At the AMSET without the carriers' screening of phonons (r2SCAN's bands fitted to HSE06's, with spin-orbit coupling) level, Ag4GeO4 (P42/n) shows a mobility of holes at 600 K by AMSET of 5 cm²/(V s), a peak power factor with holes at 600 K by AMSET of 5.6 μW/(cm K²), a Seebeck coefficient with 10¹⁹ holes per cm³ at 600 K by AMSET of 464 μV/K, a peak figure of merit with holes at 600 K for an assumed lattice of 0.30, a mobility of holes at 600 K by AMSET along the second-best axis of 5 cm²/(V s) and a rate at which polar phonons scatter holes in the pure crystal at 600 K of 224.6 per ps.
According to AMSET without the carriers' screening of phonons (r2SCAN's bands fitted to HSE06's, without spin-orbit coupling), Mg3SeS2 (P-3m1) (temperature: 600, bands: hse06, carriers: holes, doping: 19) has a mobility of holes at 600 K by AMSET of 4 cm²/(V s), a mobility of holes at 600 K by AMSET along the second-best axis of 6 cm²/(V s), a share of polar phonons in the pure crystal's scattering of holes at 600 K of 87 %, a rate at which polar phonons scatter holes in the pure crystal at 600 K of 367.2 per ps, a mobility with 10¹⁹ holes per cm³ at 600 K by AMSET of 4 cm²/(V s) and a conductivity with 10¹⁹ holes per cm³ at 600 K by AMSET of 6 S/cm.
At the AMSET without the carriers' screening of phonons (r2SCAN's bands fitted to HSE06's, with spin-orbit coupling) level, SnP2Se3S3 (R3) shows a mobility of holes at 600 K by AMSET of 7 cm²/(V s), a Seebeck coefficient with 10¹⁹ holes per cm³ at 600 K by AMSET of 484 μV/K, a mobility of holes at 600 K by AMSET along the second-best axis of 10 cm²/(V s), a rate at which polar phonons scatter holes in the pure crystal at 600 K of 209.6 per ps, a share of polar phonons in the pure crystal's scattering of holes at 600 K of 86 % and a conductivity with 10¹⁹ holes per cm³ at 600 K by AMSET of 9 S/cm.
According to AMSET without the carriers' screening of phonons (r2SCAN's bands fitted to HSE06's, with spin-orbit coupling), Y2TeSe2 (Immm) has a mobility of holes at 600 K by AMSET of 11 cm²/(V s), a peak power factor with holes at 600 K by AMSET of 5.5 μW/(cm K²), a Seebeck coefficient with 10¹⁹ holes per cm³ at 600 K by AMSET of 357 μV/K, a peak figure of merit with holes at 600 K for an assumed lattice of 0.27, a mobility of holes at 600 K by AMSET along the second-best axis of 10 cm²/(V s) and a rate at which polar phonons scatter holes in the pure crystal at 600 K of 261.2 per ps.